Calculated properties

Crystal	Space group	Case	Functional	Remark	Result
Sc2CH2	P-3m1	+1% biaxial strain parallel to (0001)	r2SCAN+rVV10	-	calculated VBM–CBM gap 0.0 eV
WTi3CN	Amm2	-	SOGGA	-	near-Fermi-level density of states (DOS, window half-width ≈ 0.2 eV) 0.508 states/eV per atom
CsRb2Au3	P4/mmm	-	PBEsol	doubtful: the gap is so narrow that the bands may be inverted	electron effective mass m* 0.22 m_0
MoO2I2	C2/c	-	r2SCAN+rVV10	without LO-TO splitting	ω_max(Γ) 815 1/cm
RaAuSF	P4/nmm	-	PET-MAD-S 1.6 (machine-learned potential)	without LO-TO splitting	ω_max(Γ) 257 1/cm
WTa	Fd-3m	-	r2SCAN	doubtful: two programs disagree under PBEsol	λep 0.407
MgBeZn2S4	P3m1	-	PBEsol	without LO-TO splitting	ω_max(Γ) 583 1/cm
ordered Rb0.5K2.5P	P3m1	+1.5% (0001) biaxial strain, out-of-plane dimension fixed	PBEsol	-	strain energy 1.853 meV per atom; average in-plane stress (tensile positive) 0.544 GPa
MoNbV4	F-43m	-	HSE06	doubtful: it includes the strain energy of another functional's geometry	E_form -0.1 eV per atom
AlTiTa	P4/nmm	using the MgTiTa cell parameters	PBEsol	-	calculated VBM–CBM gap 0.0 eV
HfMnIrRh	F-43m	-	mBEEF	-	magnetic moment 1.2 μB/atom
half-Heusler LiAlSi	-	-	LDA	-	Poisson's ratio (Hill) 0.180; speed of sound (longitudinal, polycrystalline) 8.323 km s⁻¹; transverse sound velocity vt of the polycrystalline aggregate 5.199 km s⁻¹; Debye temperature (elastic) 668.5 K
Hf3TiIn	Imm2	+2% uniaxial strain along [100]	r2SCAN	-	lattice constant a 3.322 Å; unit cell dimension b 4.049 Å; unit-cell parameter c 15.75 Å; crystal density 10.95 g/cm³; mean distance to the closest neighbouring atom 2.994 Å; shortest center-to-vertex distance in the In coordination polyhedron 3.068 Å
LiMnBr4	I-4	-	r2SCAN	-	bulk modulus B0 6 GPa
Ba2CaTaSe6	C2/m	-	PBEsol	-	calculated VBM–CBM gap 0.0 eV
Fr2RbH3	I4/mmm	-	r2SCAN	-	electron effective mass m* 0.45 m_0
TiCuAl6	P4/mmm	-	HISS	-	lowest Γ-point phonon frequency excluding acoustic modes (imaginary reported as negative) 57.60 1/cm
HfPt3	Pm-3m	using the VPt3 cell parameters	r2SCAN	-	near-Fermi-level density of states (DOS, window half-width ≈ 0.2 eV) 0.054 states/eV per atom
Ta3MnS8	R-3m	-	r2SCAN+rVV10	-	volume per atom 20 Å³ per atom
RuIn3	P42/mnm	-1% biaxial strain parallel to (110)	r2SCAN	without LO-TO splitting	ω_max(Γ) 256 1/cm
Cs2Cd2SSe2	C2/m	-	HSE06	-	volume per atom 34 Å³ per atom
Ga2AlP2As	P-3m1	-	PBEsol	-	lowest Γ-point phonon frequency excluding acoustic modes (imaginary reported as negative) 67.95 1/cm
In3GaNAs3	Amm2	-	r2SCAN	-	E_form -0.1 eV per atom
In6PSb5	C222	under an applied pressure of 1.5 GPa	PET-OMat-S (machine-learned potential)	without LO-TO splitting	ω_max(Γ) 283 1/cm